## AcPdScSe3 [P21/m]
r2SCAN results
nearest-neighbour bond length d(Pd–Se): 2.52 Å
nearest-neighbour bond length d(Sc–Se): 2.65 Å
nearest-neighbour bond length d(Ac–Se): 3.11 Å

## C22H24CdCl2N8O2S2 [P-1]
r2SCAN+rVV10 results
nearest-neighbour bond length d(Cd–N): 2.33 Å